DFT results

## Re on Zr's site in amorphous Zr41Si11N48, mean over sites
PBEsol on r²SCAN geometries results
remark: not checked against measurements; a learned potential made the glass; some hops don't start from their lowest state; sites were chosen for an easy hop of the host's atom
vacancy binding energy, Eb, with a neighbouring Zr vacancy (positive if attractive): -0.13 eV
ΔE‡ for the hop into a neighboring Zr vacancy: 1.90 eV
vacancy-hop activation energy relative to Zr self-diffusion (migration barrier difference minus binding energy): -0.34 eV